HF in the presence of trifluoroacetic acid (TFA) at 120 °C and 5000 Pa | B3LYP-D3(BJ) saddle energies with OrbMol vibrations in Eyring rates (remark: the pressure is the additive's, beside 1,000 Pa of HF) | relative contribution of the additive-assisted pathway to the total nitride etch rate: 1 | log₁₀ of the nitride etch rate (ER) in nanometers per minute: 0.04 | log (base 10) of the selectivity factor for nitride: 8.79
tetragonal HfNi₂Si₂ (hafnium nickel silicide) (space group I4/mmm, #139), (103) surface | r²SCAN (remark: on (103), nearest to Ni) | energy barrier for H₂ dissociation from the molecularly adsorbed state (r²SCAN): 0.37 eV | transition-state energy ETS for dissociative adsorption of H₂ (r²SCAN): -0.03 eV | H₂ dissociated-state energy with the fragments next to each other (r2SCAN meta-GGA): -0.30 eV
tetragonal CaTa₆Ru₃ intermetallic (space group P4/mmm, #123), (001) surface | r²SCAN | electron work function: 2.38 eV
tetragonal Nb₃Os intermetallic (space group P4/mmm, #123) | r²SCAN | formation energy: -0.28 eV per atom
rhombohedral TlGaO₂ (thallium gallium oxide) (space group R32, #155) | HSE06 | calculated VBM–CBM gap: 3.17 eV
cubic NpP (neptunium phosphide) (space group Fm3̄m, #225) | r²SCAN | net magnetization: 1.94 μ_B/atom
monoclinic Sr₂LuSbO₆ (space group C2/m, #12) | HSE06 | calculated smallest direct band-gap energy Eg,dir: 5.64 eV
orthorhombic SrMgSi (strontium magnesium silicide) (space group Pnma, #62), (101) surface | RPBE | RPBE activation energy for NH₃ dissociation from the gas phase: 0.22 eV | dissociation barrier of adsorbed NH₃ (RPBE): 0.81 eV | transition-state energy ETS for dissociative adsorption of NH₃ with the RPBE functional: 0.22 eV | RPBE E_ads(NH₃, molecular): -0.59 eV | RPBE energy of NH₃ fragments coadsorbed on neighboring sites: -1.13 eV
tetragonal PrMgGe (praseodymium magnesium germanide) (space group P4/nmm, #129), (111) surface | r²SCAN | surface energy: 0.85 J/m^2
GaSb, doped with 10^19.3 cm⁻³ Zn, grown at 600 °C with anion share 0.5 | r²SCAN (remark: an upper limit) | log₁₀ of the concentration of compensating charges in cm⁻³: 12
Si(111) terminated with 2/3 H and 1/3 I under −2.5% strain | HSE06 | surface ionization potential: 5.14 eV | electron affinity (E_vac − EC): 4.31 eV
Nb5AlSn3 (space group Imm2) | r²SCAN | average volume per atom: 19.5 Å³/atom